Computed values

According to PET-OMAD-S (machine-learned potential), AgHg2GaSe3S in Cm has a transverse elastic wave velocity in the polycrystal of 1.527 km s⁻¹ and a θ$_{D}$ from the mean sound velocity of 173.9 K.